Simulation summary

β-Si3N4(0001) with 6.0 NH2 and 6.0 NH per nm², reaction N-H* + Ta(OEt)5 → N-Ta(OEt)4* + EtOH (first ligand exchange), 1.50 nm² cell; HSE06-D3(BJ)//r2SCAN+rVV10; lowest unoccupied orbital energy of the slab on the vacuum scale after the step, once any gaseous product has left -0.77 eV
surface reaction of adsorbed ScBr3 with adsorbed H, giving adsorbed ScBr2 and HBr, on the mixed Sc/Si-terminated (010) face of ScSi with axes ordered c < a < b; RPBE//rev-vdW-DF2 (remark: this method puts whole depositions too far uphill); ΔE of reaction with adsorbates at infinite separation 2.99 eV
Si-I, Bi_{Si}-Pt_{Si} associate, net spin 0 μB at charge +1 and 1 μB at charge 0; DD-r2SCAN (remark: the spin is unsure; such values missed their lab check); classical (Franck-Condon) emission energy for radiative electron capture at charge +1 0.48 eV; Franck-Condon photoionization energy for electron release from charge 0 0.87 eV; vertical luminescence energy for valence-band hole capture, initial defect charge 0 0.28 eV; vertical photoionization energy for hole emission from charge state +1 0.67 eV
bare Re(0001), surface Re atom (bonded to 9 Re, and to Si of the adsorbate; level with the adsorbate-free surface's top heavy atom; one of 2 alike) beside the adsorbed product of the step SiMe3(NMe2) → SiMe3* + NMe2*, coverage 0.95 per nm²; PBEsol ΔSCF on r2SCAN+rVV10 geometries (remark: its lab check passed, but had no case like this; the product may have lower forms); Re 4f7/2 BE (vs. EF, one-point calibration to experiment) 40.33 eV; ΔEB(Re 4f7/2) relative to the substrate line -0.11 eV
dissociation of adsorbed SiCl3CH3 into adsorbed CH3 and SiCl3 on the Si-terminated Mo5Si3(110) surface; harmonic transition-state theory on RPBE//rev-vdW-DF2 (remark: a lower path, on which other bonds change too, may exist; only an estimate, as no saddle converged); log10 of the reverse rate coefficient in s⁻¹ per surface site at 300 °C, for unit coverages of the reacting species -2.3; reactive sticking coefficient at 300 °C (log10) -22.4
LaF3 (0001), reaction La* + 3 F* + 2 CH3SH(g) → La vacancy + LaF(SCH3)2(g) + 2 HF(g) at a top La atom (originally bonded to 9 F), 1.33 nm² cell; rev-vdW-DF2//r2SCAN+rVV10 (remark: r2SCAN+rVV10 missed its lab check on which materials etch); overall reaction energy per atom removed 7.25 eV
reactant complex (RC) for the ligand-exchange reaction MoBr4 + SiH(CH3)3 → MoHBr3 + SiBr(CH3)3 in the gas phase, triplet; PW6B95-D3(BJ)//ωB97X-D3(BJ) (remark: not checked against measurements); relative enthalpy at 298 K (vs. separated reactants) -41.7 kJ/mol
gas-phase ligand exchange Cu(P(CH3)3)(acac) + BH3 → CuH(P(CH3)3) + BH2OC(CH3)(CHC(CH3)(O)), acac: acetylacetonate; transition-state theory with Eckart tunneling on r2SCAN-D4//ωB97X-D3(BJ) (remark: not checked against measurements); decadic logarithm of the reaction rate constant in cm³ per molecule per second at 100 °C in the high-pressure limit -17.4; decadic logarithm of the reaction rate constant in cm³ per molecule per second at 200 °C in the high-pressure limit -16.6; decadic logarithm of the reaction rate constant in cm³ per molecule per second at 300 °C in the high-pressure limit -16.1; decadic logarithm of the reaction rate constant in cm³ per molecule per second at 400 °C in the high-pressure limit -15.8